DFT results

## atomic H adsorbed on bare TiN(111), ending in Ti, coverage 1.08 per nm²
RPBE results
remark: the slab's magnetism is unchecked
shortest H-Ti bond length between adsorbate and surface: 2.00 angstrom